We ran SevenNet-0 (machine-learned potential) on Ru2Co2CuAl3 (space group P2/m, #10) and found that its formation energy per atom is -0.39 eV per atom.